BiRuLa₃ in Pnma, No. 62 / r²SCAN+rVV10 / crystallographic density Dx: 7.82 g/cm^3
Cs3RbCl4 in Cmmm / r²SCAN+rVV10 / effective mass of holes in the a direction: 2.1 m0 / hole effective mass along [001]: 2.2 m0 / b-axis hole effective mass: 3.5 m0
Mg₃K₄H₁₀ in I4/mmm, No. 139 / r2SCAN / band gap pressure coefficient: 109 meV/GPa / calculated band gap volume deformation potential: -3.30 eV / calculated logarithmic volume derivative of the minimum direct bandgap: -1.25 eV / bulk modulus B: 30.4 GPa
Bi₂Se₂S in Immm, No. 71 / r²SCAN+rVV10 / energy separation between the two highest valence bands: 0.70 eV
In₅RhPr in P4/mmm, No. 123 / r2SCAN / Pr 5d PDOS per atom integrated over occupied states: 2.6 / normalized first moment of the occupied Pr 5d projected density of states about EF: -2.39 eV / Rh 4d PDOS per atom integrated over occupied states: 8.5 / normalized first moment of the occupied Rh 4d projected density of states about EF: -2.52 eV / In 5s PDOS per atom integrated over occupied states: 1.1 / normalized first moment of the occupied In 5s projected density of states about EF: -5.79 eV
NbTa₂Te₂Se₄ in P3m1, No. 156 / r²SCAN+rVV10 / mean Bader atomic volume of tantalum: 14.3 Å³ / mean Bader atomic volume of niobium: 15.3 Å³ / mean Bader atomic volume of tellurium: 32.9 Å³ / mean Bader atomic volume of selenium: 28.2 Å³
BiK₂Rb₄As in P-6m2, No. 187 / r²SCAN+rVV10 / Bi 6p PDOS per atom integrated over occupied states: 4.7 / centroid of the occupied Bi 6p PDOS (E_VBM = 0): -0.41 eV / As 4s PDOS per atom integrated over occupied states: 1.8 / centroid of the occupied As 4s PDOS (E_VBM = 0): -8.45 eV / As 4p PDOS per atom integrated over occupied states: 4.7 / centroid of the occupied As 4p PDOS (E_VBM = 0): -0.33 eV
HfMnB4 in P6/mmm / r2SCAN / small-sphere absorption in water over the 400–700 nm range: 15 μm²/μm³ / small-sphere absorption in water over the 700–1350 nm range: 5.2 μm²/μm³
MnSrTlBr₅ in C2/c, No. 15 / r²SCAN+U+rVV10 / E(VB) − E(VB−1) in the spin channel of the valence-band maximum: 0.11 eV
YRhO3 in Pnma / r2SCAN / electric field gradient (EFG) Vzz at yttrium nuclei: -8.59 ×10²¹ V/m² / yttrium electric field gradient (EFG) asymmetry parameter: 0.48 / electric field gradient (EFG) Vzz at rhodium nuclei: -3.19 ×10²¹ V/m² / rhodium electric field gradient (EFG) asymmetry parameter: 0.91
NbLaN₂ in Pnma, No. 62 / r2SCAN / bulk modulus B0: 196 GPa
V2Si in Pnma / r2SCAN / calculated bandgap: 0.00 eV